First-principles data

am-InGaZnO4, Ga atom (bonded to 4 O; 3.48 Å from the defect) at an O vacancy (charge +2; the missing O was bonded to 3 In; nearest metals In at 2.1 Å, In at 2.2 Å, In at 2.2 Å, Zn at 3.0 Å and In at 3.2 Å)
functional: HSE06 on r²SCAN geometries
remark: such values missed their lab check; a learned potential made the glass
quadrupole coupling C_Q of ⁷¹Ga: -16.6 MHz